DFT results

## CrGe(10-10) (space group P6/mmm, hexagonal), 10.0 Å slab
PBEsol results
work function: 4.5 eV

## TiAuAl(110) (space group I4mm, tetragonal), 4.1 Å slab
r²SCAN+rVV10 results
work function: 4.5 eV

## Hf<sub>3</sub>ZrN<sub>3</sub>(11-20) (space group R3m, rhombohedral), 4.8 Å slab
r2SCAN results
work function: 3.4 eV

## TaRh<sub>2</sub>(010) (space group Cmmm, orthorhombic), 6.0 Å slab
PBEsol results
work function: 4.8 eV

## MgAgCuIn (space group F-43m), (110) surface, 9.2 Å film
r2SCAN results
remark: doubtful: the cells may differ in a second way, such as a distortion that only some of them made, so their differences needn't come from the stated change
work function: 4.2 eV

## MgB<sub>2</sub>, (10-11)-cut slab, ~11 Å thick, outermost Mg replaced by Au
LDA results
work function: 4.9 eV

## Ir2Al8Ge (space group C2/m), (010) surface, 7.1 Å film
r²SCAN+SOC results
work function: 4.3 eV

## Cu<sub>2</sub>P(111) (space group Fm-3m, cubic), 15.6 Å slab
PBEsol results
work function: 4.9 eV

## Mg<sub>4</sub>Zn<sub>3</sub>(0001) (space group P6<sub>3</sub>/m, hexagonal), 9.2 Å slab
optPBE-vdW results
work function: 4.0 eV

## TiRhGe, (11-20)-cut slab, with a thickness of about 9 Å, orientation given in the ordered crystal's own axes
BEEF-vdW results
work function: 4.6 eV

## Hf<sub>4</sub>C<sub>2</sub>AsS(11-20) (space group P-6m2, hexagonal), 5.0 Å slab
PBEsol results
work function: 3.8 eV

## CaRuRhC<sub>2</sub>(100) (space group I-4m2, tetragonal), 14.8 Å slab
PBEsol results
work function: 4.8 eV

## TiSnSe4 (space group C2/m), sheet, 2 layers
rVV10 results
work function: 5.9 eV

## Mg<sub>5</sub>In<sub>2</sub>Sn<sub>2</sub>, (001)-cut slab, around 12 Å in thickness, indices relative to the ordered structure's axes, outermost In exchanged for Al
HSE06 results
work function: 3.8 eV

## Fe<sub>2</sub>PdNi<sub>6</sub>, (001)-cut slab, with a thickness of about 7 Å, orientation given in the ordered crystal's own axes
SOGGA results
work function: 4.5 eV

## Ta<sub>2</sub>MoN<sub>3</sub>(110) (space group Pmc2<sub>1</sub>, orthorhombic), 8.2 Å slab
optPBE-vdW results
work function: 4.1 eV